{"compound": "ordered WS0.5Se1.5", "space_group": "P-6m2, No. 187", "method": "rev-vdW-DF2", "E_f [eV per atom]": -0.65}
{"compound": "In3B2P2As3", "space_group": "R3m, No. 160", "method": "LDA", "E_f [eV per atom]": 0.12}